Compound & System & Theory & d(Si–Si) at the TS (bond formed) [Å] & Transition-state interatomic distance of the Cl–Si bond made in the reaction [Å] & R(Si-Cl) in the transition-state geometry, bond broken [Å] & Lower-bound estimate of the transition structure's imaginary frequency [cm⁻¹] \\
\hline
Si(001)-(2×1):H surface, apart from the reacting sites & reaction SiHCl3(g) → SiHCl2* + Cl* (dissociative adsorption) at the two atoms of one dimer (bare Si and bare Si), 2.36 nm² surface cell & r2SCAN+rVV10 & 3.09 & 2.42 & 2.16 & 98 \\